Calculated properties

Q: What does HSE06 give for Rb4HfSe4 (space group I-42m) (on the lattice of Rb4HfS4)?
A: The computed energy band gap is 3.11 eV.

Task: estimate the rVV10 result for Sn6H12N3OP (space group R3m).
Answer: volume per atom 16.3 A^3/atom

Q: What does PBEsol give for InAgTe2 (space group Amm2)?
A: The N(E) within ~0.4 eV of EF is 0.202 states/eV per atom and the energy relative to the I-42d ordering is 57.36 meV atom⁻¹.

Task: estimate the LDA result for NpS (space group Pm-3m).
Answer: net spin moment 2.16 μB per atom